Mg2SnSe4 (space group Pnma), interstitial Ag by r²SCAN+rVV10 (remark: in a cell of 28 atoms, may include the filling of a band) => binding energy of an extra silver atom to the host lattice -1.44 eV
GaF3 (gallium fluoride) (space group Cmcm), silver at an interstitial site (Ag_i) by r2SCAN (remark: may include the filling of a band) => binding energy of an extra silver atom to the host lattice -2.53 eV
In11C3N15 (space group P31m), silver at an interstitial site (Ag_i) by r2SCAN (remark: may include the filling of a band) => binding energy of an extra silver atom to the host lattice -0.27 eV
Mg22SnTe24 (magnesium tin telluride) (space group Pmm2), silver at an interstitial site (Ag_i) by r2SCAN (remark: may include the filling of a band) => binding energy of an extra silver atom to the host lattice 0.27 eV
Ba25PbF54 (barium lead fluoride) (space group Imm2), silver at an interstitial site (Ag_i) by r2SCAN => binding energy of an extra silver atom to the host lattice 1.22 eV, excess volume of the cell with one added Ag atom over the pristine cell -13.5 Å³, Δμ_tot of the cell upon incorporation of a single Ag atom 1 μ_B
Mg6TiSe8 (magnesium titanium selenide) (space group Fm-3m), silver at an interstitial site (Ag_i) by r²SCAN+rVV10 (remark: may include the filling of a band) => binding energy of an extra silver atom to the host lattice -0.48 eV
Hg2GeTe2Se2 (space group C2), silver at an interstitial site (Ag_i) by r²SCAN+rVV10 (remark: may include the filling of a band) => binding energy of an extra silver atom to the host lattice -0.62 eV
SnIn4Se2S6 (space group Cm), silver at an interstitial site (Ag_i) by r2SCAN (remark: may include the filling of a band) => binding energy of an extra silver atom to the host lattice 0.15 eV